Computed values

## RbI2 (I4/mmm)
optB88-vdW results
lowest optical phonon at the zone centre (negative if imaginary): 18.33 cm⁻¹

## InAuGe (F-43m)
optB88-vdW results
lowest optical phonon at the zone centre (negative if imaginary): 37.33 cm⁻¹

## Y2C electride (R-3m), under +1.5% shear between [11-20] and [1-100]
PET-OMat-S (machine-learned potential) results
lowest optical phonon at the zone centre (negative if imaginary): 129.5 cm⁻¹

## IrTi2Si3 (P4/mmm)
PET-OMat-S (machine-learned potential) results
lowest optical phonon at the zone centre (negative if imaginary): 52.97 cm⁻¹

## MoTa5 (C2/m)
hybrid DFT (HSE06) results
lowest optical phonon at the zone centre (negative if imaginary): 104.4 cm⁻¹

## HgBaAsH (P4/nmm)
DFT-PBEsol results
lowest optical phonon at the zone centre (negative if imaginary): 41.44 cm⁻¹

## InB3N4 (P-43m), at 3 GPa
DFT-PBEsol results
lowest optical phonon at the zone centre (negative if imaginary): 272.1 cm⁻¹
mean lattice thermal conductivity at 300 K: 18.72 W/(m K)
mean lattice thermal conductivity at 300 K with a single isotope of each element: 18.91 W/(m K)

## WC-type ZrTe
DFT (r2SCAN) results
lowest optical phonon at the zone centre (negative if imaginary): 197.6 cm⁻¹

## BaAgGa (P4/nmm)
DFT-PBEsol results
lowest optical phonon at the zone centre (negative if imaginary): 52.12 cm⁻¹
resistivity from phonons at 300 K (in the basal plane): 45.77 μΩ cm
resistivity from phonons at 300 K (along c): 243.3 μΩ cm
electron-phonon coupling constant λ: 0.683
electrons' mean free path at 300 K: 2.888 nm

## InGaAlP3 (Pmm2)
GFN1-xTB (tight binding) results
lowest optical phonon at the zone centre (negative if imaginary): 49.22 cm⁻¹

## Ga2NAs (P-4m2), under +1.5% shear between [110] and [001]
DFT-PBEsol results
lowest optical phonon at the zone centre (negative if imaginary): 59.25 cm⁻¹

## Ga6InAs4Sb3 (Cm)
MACE-MPA-0 (machine-learned potential) results
lowest optical phonon at the zone centre (negative if imaginary): 41.55 cm⁻¹

## Zn3BeS4 (P-43m)
DFT (r2SCAN) results
lowest optical phonon at the zone centre (negative if imaginary): 97.16 cm⁻¹
mean electronic relative permittivity: 5.317
long-wavelength refractive index (mean over directions): 2.306
birefringence (extraordinary less ordinary index): 0.000

## TiSeTe (P3m1)
rVV10 results
lowest optical phonon at the zone centre (negative if imaginary): 99.80 cm⁻¹

## 1T-VSe2, [0001] axis strained by +2%, remaining dimensions unchanged
rVV10 results
lowest optical phonon at the zone centre (negative if imaginary): 133.8 cm⁻¹

## Al2MgSe4 spinel
MACE-MPA-0 (machine-learned potential) results
lowest optical phonon at the zone centre (negative if imaginary): 80.50 cm⁻¹